Compound; Symmetry; Case; Method; Remark; Result
SrZnCdF6; P312; -; LDA (VWN); doubtful: it includes the strain energy of another functional's geometry; energy of mixing from SrZn2F6 and SrCd2F6 in the P-31m structure 5.703 meV/atom
Li4SrSb2; R-3m; -; PBEsol; -; bulk modulus 32 GPa
Zr2AuAl3; R-3m; -; PBEsol; without LO-TO splitting; highest zone-center phonon 470 cm-1
CsYIn2Cl6; R3; -; HISS; -; volume 37 Å³/atom
CaCoS2O8; C2/m; -; HSE06; -; lowest optical phonon at the zone centre (negative if imaginary) 37.67 cm⁻¹
ordered Hf0.5Ti0.5Ni3; P-6m2; -; PBEsol; -; "shear modulus (Hill average) 91.09 GPa; Young's modulus (Hill average) 238.5 GPa; elastic constant C11 345.4 GPa; elastic constant C12 146.6 GPa; elastic constant C13 127.2 GPa; elastic constant C33 382.1 GPa"
HfTi2Zn3; P-3m1; -; r2SCAN; -; formation energy -0.2 eV/atom
Ta2VSiC4; P3m1; lattice parameters set to Ta2NbSiC4 values; PBEsol; without LO-TO splitting; highest zone-center phonon 638 cm-1
AgYSn2; P4/mmm; -; r2SCAN-L; -; volume 24 Å³/atom
SrCaCo4Ge4; Cmmm; -; PET-OMat-S (machine-learned potential); -; bulk modulus 80 GPa
Sn2Bi2Te4S; Cm; -; LDA; -; calculated band gap 0.0 eV
BiSbSTe2; Cm; -1% uniaxial deformation along [010]; PET-OMAD-S+D3(BJ) (machine-learned potential); -; "energy relative to the unstrained cell 0.353 meV/atom; uniaxial stress, positive in tension -0.426 GPa"
Li6YLuP4; C2/m; -; PBEsol; -; volume 15 Å³/atom
CdPb2Se3; P-3m1; -; vdW-DF-C09; -; "elastic constant C33 78.63 GPa; elastic constant C44 35.65 GPa; Poisson's ratio (Hill average) 0.311; longitudinal speed of sound in a polycrystal 3.414 km/s; transverse speed of sound in a polycrystal 1.789 km/s; elastic Debye temperature 199.1 K"
YTiB4; P6/mmm; -; PBEsol; -; formation energy -0.9 eV/atom
LaSiAl3; I4mm; -; HSE06; -; formation energy -0.4 eV/atom